cyclo[CH<sub>2</sub>CH<sub>2</sub>CH<sub>2</sub>CH<sub>2</sub>CH](ads) on NbSi<sub>2</sub>(10-12), Si-terminated was studied in rev-vdW-DF2, where its shortest bond from adsorbate C to surface Si equals 1.94 Å, its shortest bond from adsorbate C to surface Nb equals 2.71 Å, its shortest bond from adsorbate H to surface Nb equals 2.12 Å and its longest C-C bond length within the adsorbate equals 1.56 Å.
SiC adsorbed on Si-terminated CoSi2(111) was studied in rev-vdW-DF2, where its shortest bond from adsorbate C to surface Si equals 1.79 Å, its shortest bond from adsorbate C to surface Co equals 2.02 Å, its shortest bond from adsorbate Si to surface Si equals 2.45 Å, its shortest bond from adsorbate Si to surface Co equals 2.55 Å and its C-Si bond length within the adsorbate equals 1.91 Å.
adsorbed CH<sub>3</sub>CH<sub>2</sub>CH<sub>2</sub>CH<sub>2</sub> on Co/Si-terminated CoSi(100) was studied in rev-vdW-DF2, where its shortest bond from adsorbate C to surface Si equals 1.94 Å, its C-H bond length within the adsorbate equals 1.14 Å and its longest C-C bond length within the adsorbate equals 1.53 Å.
Within rev-vdW-DF2, the cyclic fragment cyclo[CCHCHCHCHCH] adsorbed on Si-terminated MoSi<sub>2</sub>(112) in its tetragonal form is found to have a shortest bond from adsorbate C to surface Si of 1.89 Å and a longest C-C bond length within the adsorbate of 1.41 Å.
adsorbed CH<sub>2</sub>NCCH on Ni/Si-terminated NiSi(111) was studied in rev-vdW-DF2, where its shortest bond from adsorbate C to surface Si equals 1.89 Å, its shortest bond from adsorbate C to surface Ni equals 2.21 Å, its shortest bond from adsorbate N to surface Si equals 1.84 Å, its C-H bond length within the adsorbate equals 1.10 Å, its C-C bond length within the adsorbate equals 1.41 Å and its longest C-N bond length within the adsorbate equals 1.46 Å.
Within rev-vdW-DF2, CHCHC adsorbed on Si-terminated tetragonal WSi2(112) is found to have a shortest bond from adsorbate C to surface Si of 1.88 Å, a shortest bond from adsorbate C to surface W of 2.23 Å, a longest C-C bond length within the adsorbate of 1.48 Å and a longest C-H bond length within the adsorbate of 1.10 Å.
CH3CH2CHCH2 adsorbed on Si-terminated PtSi(011) (axes b < a < c) was studied in rev-vdW-DF2, where its shortest bond from adsorbate C to surface Si equals 1.94 Å and its longest C-C bond length within the adsorbate equals 1.57 Å.
Within rev-vdW-DF2, CH<sub>2</sub>OH(ads) on TiSi<sub>2</sub>(021) (C49 structure, Si termination, a < c < b) is found to have a shortest bond from adsorbate C to surface Si of 1.92 Å, a shortest bond from adsorbate O to surface Ti of 2.23 Å, a C-H bond length within the adsorbate of 1.10 Å, a C-O bond length within the adsorbate of 1.46 Å and a O-H bond length within the adsorbate of 0.98 Å.
SiClCH2CHCH2 on the Si-terminated (111) surface of NiSi2 was studied in rev-vdW-DF2, where its shortest bond from adsorbate C to surface Si equals 1.97 Å, its shortest bond from adsorbate Si to surface Si equals 2.41 Å, its shortest bond from adsorbate Si to surface Ni equals 2.45 Å, its longest C-C bond length within the adsorbate equals 1.57 Å, its C-Si bond length within the adsorbate equals 1.90 Å and its Si-Cl bond length within the adsorbate equals 2.11 Å.